Simulation summary

SnGe2Si2 (R3m), at 4 GPa
functional: DFT (r2SCAN)
computed band gap: 0.32 eV